Calculated properties

According to HSE06, a (100)-oriented surface of ordered Sr₀.₂Ca₀.₈S [C2/m, monoclinic] (t_film = 11.6 Å) has a computed energy gap of 2.2 eV. At the HSE06 level, a (110)-oriented surface of Ba-La-Ag compound Ba₃LaAg₄ [P4/mmm, tetragonal] (t_film = 5.6 Å) shows a computed energy gap of 0.0 eV. At the PBEsol level, a (101)-oriented surface of Mn-Fe-Al compound MnFe₂Al₃ [P4/mmm, tetragonal] (t_film = 8.1 Å) (remark: doubtful) shows a spin polarisation in the vicinity of the Fermi level of -46.13 %. According to PET-OMat-S (machine-learned potential), neutral V_Pd (site 5 of 6) in Pd-Au-In compound Pd₁₅AuIn₄ [P4/mmm, tetragonal] (40-site supercell, all Δμ = 0 relative to the elemental phases) has a formation enthalpy of 1.0 eV. According to r2SCAN, neutral V_Ag in Ag-Zn-In compound AgZnIn [P3m1, trigonal] (27-site supercell, all Δμ = 0 relative to the elemental phases) has a formation enthalpy of 0.5 eV. At the PBEsol level, a (0001)-cut slab of Ca-Au-Zn compound CaAu₃Zn₃ (roughly 10 angstroms thick, using the ordered phase's crystallographic axes, outermost calcium atoms replaced by barium) shows an average nearest-neighbor distance of 2.606 Å, an out-of-plane distance between the outermost atoms of 10.37 Å and a distance from a substituent to the closest unsubstituted atom of the slab of 3.075 Å. At the HSE06 level, SrAg6Sn2 [P4/mmm] shows a density of states within about 0.4 eV of the Fermi energy of 0.253 states/eV per atom. According to r2SCAN, the cadmium magnesium zinc telluride CdMgZn₄Te₆ [Cm, monoclinic] has a hole eff. mass (directional harmonic avg.) of 0.336 m0 and a CdZn₅Te₆–CdMg₅Te₆ mixing energy (Cm endmembers as reference) of 10.22 meV atom⁻¹. According to rev-vdW-DF2, neutral S_Sb (site 2 of 4) in ordered Sb₂S₀.₅Se₁.₅Te [Cm, monoclinic] (30-site supercell, all Δμ = 0 relative to the elemental phases) has a formation enthalpy of 1.3 eV. According to r²SCAN-L, neutral V_Si in Ti₄SiC₂S [P6̄m2, hexagonal] (periodic cell with 32 atoms) has a density of states within about 0.4 eV of the Fermi energy of 0.445 states/eV per atom. At the r2SCAN level, Ni_Pd in Sr-Mg-Pd-Ag compound SrMgPdAg [R3m, rhombohedral] (1 out of 8) shows a substitution energy E_sub of 1.5 eV. At the HSE06 level, a (100)-oriented surface of La-Ir-Al compound LaIrAl₃ [I4mm, tetragonal] (t_film = 4.3 Å) (remark: doubtful: it includes the strain energy of another functional's geometry) shows a surface energy σ of 1.3 J/m². According to HSE06, Ir_In in indium gallium zinc oxide InGaZnO₄ [R3m, rhombohedral] (1 out of 7) has a computed occupied-unoccupied gap of 1.679 eV. At the r²SCAN+SOC level, the Au-Cu compound AuCu₄ [I4/m, tetragonal] shows a density of states within about 0.2 eV of the Fermi energy of 0.286 states/eV per atom. At the r2SCAN level, a (100)-oriented surface of rubidium palladium hydride Rb₂PdH₄ [P4₂/mnm, tetragonal] (t_film = 8.7 Å) shows an ionisation energy of 4.5 eV. At the r2SCAN level, a (001)-oriented surface of Sc-Pd-In compound ScPdIn₂ [Cmcm, orthorhombic] (t_film = 10.9 Å) shows an average nearest-neighbor distance of 2.793 Å, a slab thickness d between the centres of the outermost atoms of 9.992 Å and a closest atom–atom distance of 2.684 Å. At the HSE06 level, Pb_In (6-fold site) in a sheet of indium selenide In₃Se₄ (1 out of 12) shows a WF of 5.0 eV. At the PBEsol level, neutral V_Zn (site 4 of 6) in magnesium zinc oxide MgZn₆O₇ [Cm, monoclinic] (periodic cell with 28 atoms) (remark: doubtful: the moment doesn't fit the electron count, so bands are partly filled on this k-mesh) shows a total spin moment per cell of 1.669 μB and a maximum atom-resolved spin moment of 0.287 μB. According to PET-OMat-S (machine-learned potential), the Ti-Ni-Cu compound Ti₂Ni₃Cu [P3̄m1, trigonal] has an elastic stiffness coefficient c44 of 24.56 GPa, a VRH Poisson's ratio of 0.385, a longitudinal sound speed in the polycrystalline material of 5.469 km/s, a polycrystalline shear wave velocity of 2.361 km/s and a Debye characteristic temperature from elastic data of 340.8 K. According to r2SCAN, Sc₈C₂N₃ [C2/m, monoclinic] has a closest atom–atom distance of 2.203 Å. According to MACE-MPA-0 (machine-learned potential), a (110)-oriented surface of Mn-Co-Ni compound Mn₄Co₃Ni [P4/mmm, tetragonal] (t_film = 4.0 Å) has a surface energy σ of 1.8 J/m². According to r2SCAN, W_As in Cu₃AsS₄ [P4̄3m, cubic] (1 out of 4) has a substitution energy E_sub of -1.3 eV. At the PBEsol level, triclinic TlSbS₂ shows a formation enthalpy of -0.3 eV/atom. According to PBEsol, the (10-10) surface of Sc2Co3Al [P63/mmc] (4.3 Å film) has a net magnetic moment μ of 0.4 Bohr magnetons per atom.